With r2SCAN on r2SCAN+rVV10 geometries, we obtain for a Cl atom (bonded to W) of intact adsorbed WCl5 on adsorbate-free cubic-phase TaN(100) with structural distortion (coverage 0.65 per nm²) (remark: the thin slab distorts; the surface is metastable, as it has a lower form) a Bader charge on Cl in the ground state of -0.61 e, a q$_{Bader}$(Cl) with the core hole (hole charge included) of 0.02 e and a ΔN$_{Bader}$ of the adsorbate (core-hole state minus ground state, overestimates charge transfer) of 0.76.